vdW-DF3-opt1 gives tetragonal NiAu$_3$In (space group I4mm) (P = 20 GPa) a theoretical band gap of 0.00 eV. HSE06+D3(BJ) predicts that monoclinic C$_{10}$H$_4$Br$_4$N$_2$ (space group Cc) (P = 4 GPa) has a lowest optical phonon at the zone centre (negative if imaginary) of 47.51 cm⁻¹. SevenNet-0 (machine-learned potential) gives tetragonal Tl$_2$TeO$_4$ (space group I4/mmm) (remark: doubtful: it relaxed to a cell whose proportions differ from the given one's by over 8%) a volume of 18.0 Å³/atom. GGA-PBEsol gives cubic NiFe (space group Pm$\bar{3}$m) a formation energy of 0.11 eV/atom. HSE12 predicts that hexagonal Pd$_5$AuSn$_3$ (space group P6$_3$/mcm) has a volume of 17.0 Å³/atom. HSE gives cubic perovskite strontium metasilicate (biaxial ε$_∥$ = -0.5%, (001) plane) an electron effective mass of 0.33 m_e. mBJ predicts that tetragonal germanium ditelluride (space group P4$_1$2$_1$2) has an electron effective mass of 0.71 m_e. HSE predicts that cubic ScAgCu$_4$ (space group F$\bar{4}$3m) has a density of states within about 0.2 eV of the Fermi level of 0.464 states/eV per atom. r2SCAN+rVV10 predicts that monoclinic MoWCoNi$_2$Si$_4$ (space group C2) (ordered C2 structure with 0% unlike-atom pairs) has a volume of 13.8 Å³/atom. r²SCAN predicts that orthorhombic In$_3$Ga$_2$As$_3$Sb$_2$ (space group Imm2) (-1.5% [010] uniaxial strain) has a longest distance from Ga to its first shell of neighbours of 2.634 Å and a mean transverse strain of 0.400 %. v2-sregTM predicts that trigonal Ta$_2$TiSiC$_4$ (space group P3m1) (ordered P3m1 structure with 10% unlike-atom pairs) has a theoretical band gap of 0.00 eV. MS2 predicts that KCuSe (space group P4/nmm) (remark: doubtful: it includes the strain energy of another functional's geometry) has a formation energy of -0.58 eV/atom. GGA-PBEsol gives trigonal SrZnS$_2$O$_8$ (space group P$\bar{3}$) an elastic Debye temperature of 400.1 K. MACE-MPA-0 (machine-learned potential) predicts that monoclinic CdZrSi$_2$O$_7$ (space group C2) has a volume of 12.8 Å³/atom. r²SCAN gives orthorhombic Si$_{13}$C (space group Imm2) (remark: doubtful: the gap is so narrow that the bands may be crossed or inverted) a theoretical band gap of 0.04 eV. HSE predicts that tetragonal Na$_2$AlH$_5$ (space group P4/mmm) (biaxial ε$_∥$ = +2.4%, (110) plane) has a lattice constant a of 5.355 Å, a lattice constant c of 3.476 Å, a density of 1.301 g/cm³, a mean distance to the nearest neighbour of 1.934 Å, a shortest distance from H to its first shell of neighbours of 1.723 Å and a longest distance from H to its first shell of neighbours of 1.740 Å. MACE-MPA-0 (machine-learned potential) gives HfScIr2 (space group P4/mmm) an energy relative to the Fm-3m order of -2.430 meV/atom. SevenNet-0 (machine-learned potential) gives Hg8SSe7 (space group P3m1) a shear modulus (Hill average) of 8.99 GPa, a Young's modulus (Hill average) of 25.18 GPa, an elastic constant C11 of 54.34 GPa, an elastic constant C12 of 38.87 GPa, an elastic constant C13 of 32.70 GPa and an elastic constant C33 of 64.10 GPa. HSE gives tetragonal Nb$_5$MnPt$_4$ (space group P4/mmm) a volume of 15.7 Å³/atom. MACE-MPA-0 (machine-learned potential) gives tetragonal NiGa$_2$ (space group P4/mmm) a bulk modulus of 95 GPa. PET-OMat-S (machine-learned potential) gives monoclinic Zr$_4$RuSi$_4$ (space group C2/m) a bulk modulus of 151 GPa. MACE-MPA-0 (machine-learned potential) predicts that TiIrGa (space group P63/mmc) has a shear modulus (Hill average) of 40.24 GPa, a Young's modulus (Hill average) of 111.4 GPa, an elastic constant C11 of 266.1 GPa, an elastic constant C12 of 171.8 GPa, an elastic constant C13 of 92.21 GPa and an elastic constant C33 of 228.5 GPa. PBEsol+SOC gives cubic Pd$_4$CuIn (space group F$\bar{4}$3m) (in the unit cell of Ni$_4$CuIn) a density of states within about 0.2 eV of the Fermi level of 0.402 states/eV per atom. r2SCAN+SOC gives Hf3Mo4N7 (space group C2/m) (remark: doubtful: it includes the strain energy of another functional's geometry) a formation energy of -0.99 eV/atom. HSE06+D3 gives orthorhombic chlorine (space group Cmce) (remark: doubtful) a hole mass (harmonic mean over directions) of 2.466 m_e. DFT-LDA gives rhombohedral ordered Ga$_{0.8}$Al$_{0.2}$P (space group R3m) (biaxial ε$_∥$ = +1.6%, (0001) plane) an electron effective mass of 0.18 m_e. N12 predicts that hexagonal V$_2$Fe$_3$Co (space group P6$_3$/mmc) has a magnetic moment of 0.24 μB/atom. SCAN gives trigonal Ge$_2$Ga$_2$S$_5$ (space group P$\bar{3}$m1) a density of states within about 0.2 eV of the Fermi level of 0.094 states/eV per atom. vdW-DF2 predicts that rhombohedral Ba$_2$SrCu$_3$As$_3$ (space group R32) (uniaxial ε_[11$\bar{2}$0] = +1%, ε$_⊥$ = 0) has a theoretical band gap of 0.00 eV. HSE predicts that orthorhombic Mg$_2$Zn$_3$Se$_4$Te (space group Imm2) has a volume of 25.5 Å³/atom. r²SCAN gives orthorhombic Mn$_5$Co$_6$Si (space group Immm) a volume of 11.3 Å³/atom. HSE predicts that LuInCu2Te4 (space group P2/m) has an onset of strong absorption (10 per μm) of 1.802 eV, a reflectance at 589 nm of 35.83 %, a refractive index at 589 nm of 3.861, an extinction coefficient at 589 nm of 0.663, a refractive index at 193 nm of 1.701 and an extinction coefficient at 193 nm of 2.235.